Q: What does r2SCAN on HSE06 geometries give for the Zn-N pair (Zn(In)–N(O)) in bixbyite indium sesquioxide (space group Ia-3, No. 206) (charge +2, spin 1, on the In site with 6 O at a mean 2.19 Å, about C1 symmetry, nucleus: In with 5 O at 2.10 to 2.17 Å, 2.64 Å from the atom with the most spin)?
A: The quadrupole coupling eQVzz/h of ¹¹⁵In is 208 MHz and the net spin on the atom (in its Voronoi cell) is 0.016 electrons.

Q: What does PBEsol on HSE06 geometries give for Tc on Ga's site in InGaZnO4 (space group P2/m) (Ga and Zn ordered in rows, charge 0, spin 2, about Cs symmetry, nucleus: In with 6 O at 2.14 to 2.22 Å, 3.64 Å from the atom with the most spin, mean of 2 alike)?
A: The quadrupole coupling eQVzz/h of ¹¹⁵In is 151 MHz and the net spin on the atom (in its Voronoi cell) is 0.007 electrons.